- MgZn2SeTe2 (P3m1): r²SCAN CBM effective mass 0.14 m₀